First-principles data

- ScAl3C3 [No. 194], point defect Sn(Al) (4-fold site), 1 in 24: DFT (PBE) lattice constant a 3.371 Å, lattice constant c 16.86 Å, mean distance from the doped site to its 4 nearest neighbours 2.183 Å, change in volume per atom 1.082 %
- AlBN2 [No. 156]: MACE-MPA-0 (machine-learned potential) volume 8.3 Å³ per atom
- Na2CdSiO4 [C2221], Ga substituting for Si, 1 in 4: SevenNet-0 (machine-learned potential) substitution energy 5.12 eV
- C54 TiGe2(001) slab [No. 70], 8.7 Å film: MACE-MPA-0 (machine-learned potential) surface energy 1.41 J/m²
- SnGeO4(100) slab [No. 65], 12.9 Å film: HSE06@PBE electron affinity 7.00 eV
- Ba2SrTi3O9 [No. 99], neutral point defect V(Ba) (site 2 of 2), 30-atom cell, from the pure elements: DFT-LDA (remark: doubtful: it includes the strain energy of another functional's geometry) defect formation energy 9.49 eV
- Sc7AlN8 [No. 65]: DFT (PBE) calculated gap between filled and empty levels 0.000 eV
- Na4MoWO8 [No. 216]: DFT (PBEsol) density 4.396 g/cm³, mean distance to the nearest neighbour 1.956 Å, lattice constant a 9.106 Å, mean distance from Mo to its 4 nearest neighbours 1.777 Å, mean distance from W to its 4 nearest neighbours 1.796 Å
- MnSe(001) slab [No. 225], 10.5 Å film: DFT (PBE) (remark: not the ground state; doubtful: it includes the strain energy of another functional's geometry) surface energy 0.16 J/m²
- AlF3, atomically thin sheet: DFT-LDA ionization potential 10.96 eV
- Hf4C3N [No. 166], point defect Zr(Hf) (next to 6 C), 25% Zr: DFT (PBE) density of states within about 0.4 eV of the Fermi level 0.154 states/eV per atom
- SnGe [No. 166]: optB88-vdW density of states within about 0.4 eV of the Fermi level 0.181 states/eV per atom
- A15 Nb3Pt [No. 223], point defect Ti(Nb), 1 in 24: DFT (PBE) density of states within about 0.4 eV of the Fermi level 1.009 states/eV per atom
- PbHgTe2 [No. 160], atomically thin sheet, 2 layers: SCAN calculated smallest direct gap 0.355 eV
- Ca2CuO3(001) slab [No. 71], 6.0 Å film: DFT (PBEsol) surface energy 0.86 J/m²
- rock-salt AlN(001) slab, 6.1 Å film: DFT (r2SCAN) mean distance to the nearest neighbour 2.004 Å, distance between the film's outermost nuclei 4.118 Å, shortest distance between two atoms 1.989 Å
- CaC2-type BaO2, point defect F(O), 25% F: r2SCAN+D3(BJ) net spin moment of the cell 1 μB, largest spin moment on one atom 0.511 μB
- Cd2Mg3Hg5S8TeSe [No. 6]: MACE-MPA-0 (machine-learned potential) energy of formation -0.58 eV per atom
- Sn3Ge5CSi3 [P3m1], Al substituting for Ge (site 5 of 5), 20% Al: rev-vdW-DF2 (remark: doubtful) mean distance from the doped site to its 4 nearest neighbours 2.537 Å
- hP12-WB2, point defect C(B) (site 2 of 3), 12.5% C: DFT (PBEsol) density of states within about 0.4 eV of the Fermi level 0.386 states/eV per atom
- hexagonal WO3(11-20) slab [No. 191], 8.7 Å film: DFT (PBE) calculated smallest direct gap 0.847 eV [measured: bulk WO3 (P21/c): smallest direct gap = 3.5 eV (direct optical gap, photoelectrochemical)]
- InGaNSb [No. 160]: DFT (PBEsol) (remark: doubtful) mean Fermi velocity 4.108 10⁵ m/s
- Al2PAs [No. 8]: DFT (PBEsol) volume 21.6 Å³ per atom
- Sr2TiHfO6 [No. 87]: DFT (PBEsol) (remark: doubtful) hole mass (harmonic mean over directions) 2.015 m_e
- Na4H3F(110) slab [No. 123], 4.8 Å film: DFT (PBE) ionization potential 4.27 eV
- layered LiCoO2 [No. 166], point defect F(O), 1 in 14: HSEsol calculated widest gap near the Fermi level 1.666 eV, calculated gap between filled and empty levels 0.994 eV, net spin moment of the cell 1 μB, largest spin moment on one atom 0.371 μB
- LiErO2 [No. 141]: hybrid DFT (HSE06) net moment 0.75 μB per atom
- Ge2SiN4 [No. 6], point defect In(Ge) (site 3 of 4), 1 in 12: DFT-LDA (remark: doubtful: the moment doesn't fit the electron count, so bands are partly filled on this k-mesh) net spin moment of the cell 0.614 μB, largest spin moment on one atom 0.146 μB
- NiSe [No. 129], atomically thin sheet, 3 layers: PBE+D3(BJ) density of states within about 0.2 eV of the Fermi level 1.253 states/eV per atom
- L12 AlFe3, neutral point defect Fe(Al), 32-atom cell, Fe-rich: SevenNet-l3i5 (machine-learned potential) defect formation energy 0.12 eV
- Pd2GeSi [No. 26]: DFT (PBE) bulk modulus 135 GPa
- BaCa2PbO [P4/mmm], neutral Pb vacancy, 30-atom cell, from the pure elements: DFT (PBEsol) (remark: doubtful: it includes the strain energy of another functional's geometry) defect formation energy 2.53 eV